First-principles data

[DFT-PBE] CaH6Y3 (#166): crystal density = 3.62 g/cc, signed distance to the hull of all other phases (positive above) = 50 meV per atom, atomisation energy per atom = 3.40 eV/atom, density of states at the Fermi level = 0.40 per eV per atom
[r2SCAN+rVV10] Ca3Te9Y4 (#166): cell volume per atom = 33.6 A^3/atom
[r2SCAN+rVV10] VNBr2 (C2/m), orbitals: Br N V: calculated band gap of the free-standing monolayer = 1.89 eV
[DFT-HSE06] Rb2LiAs (Cmcm): calculated smallest direct gap = 1.37 eV
[DFT-r2SCAN] AgCu2LiSe2 (#99): crystal density = 6.55 g/cc, atomisation energy per atom = 3.30 eV/atom, density of states at the Fermi level = 0.012 per eV per atom
[r2SCAN+rVV10] CrCuF6Tl (#15): enthalpy of formation = -2.46 eV/atom
[DFT-r2SCAN] Ce2Ni3Zn14 (#166): enthalpy of formation = -0.32 eV/atom
[DFT-r2SCAN] FeScSi (#62): crystal density = 4.64 g/cc, signed distance to the hull of all other phases (positive above) = -7 meV per atom, atomisation energy per atom = 5.06 eV/atom, density of states at the Fermi level = 0.41 per eV per atom
[r2SCAN+rVV10] Na2O2Pd (#12), without spin polarization: cell volume per atom = 13.0 A^3/atom
[r2SCAN+U] AlMoO3 (#155): magnetization M = 0.60 Bohr magnetons per atom
[DFT-r2SCAN] NbO4Pu (#15): crystal density = 8.45 g/cc, signed distance to the hull of all other phases (positive above) = -81 meV per atom, atomisation energy per atom = 6.77 eV/atom [measured: density = 8.29 g/cm³ (monoclinic)]
[r2SCAN+U] trirutile Fe2O6Te: theoretical specific capacity for lithium insertion = 154 mAh/g, mean potential for lithium intercalation = 2.33 V